Computed values

Within r²SCAN on HSE06 geometries, the vacancy–Fe complex (Va_N–Fe_Ga) in gallium nitride (charge 0, spin 2, about Cs symmetry, nucleus: Ga with 4 N at 1.91 to 1.96 Å, 3.21 Å from the atom with the most spin, mean of 2 alike) is found to have a quadrupole coupling eQVzz/h of ⁶⁹Ga of -8.46 MHz and a net spin on the atom (in its Voronoi cell) of 0.007 electrons.

Within PBEsol on HSE06 geometries, a substitutional Zn impurity at the Ga site in β-gallium oxide (charge +1, spin 1, on the Ga site with 4 O at a mean 1.84 Å, about Cs symmetry, nucleus: Ga with 4 O at 1.82 to 1.87 Å, 3.23 Å from the atom with the most spin) is found to have a quadrupole coupling eQVzz/h of ⁶⁹Ga of -21.7 MHz and a net spin on the atom (in its Voronoi cell) of -0.003 electrons.

The Si–Li complex (Si_Ga–Li_Zn) in IGZO [P2/m] (Ga and Zn ordered in rows, charge +1, spin 1/2, about C1 symmetry, nucleus: Ga with 5 O at 1.87 to 2.08 Å, 1.92 Å from the atom with the most spin) was studied in PBEsol on HSE06 geometries, where its quadrupole coupling eQVzz/h of ⁶⁹Ga equals 7.40 MHz and its net spin on the atom (in its Voronoi cell) equals -0.008 electrons.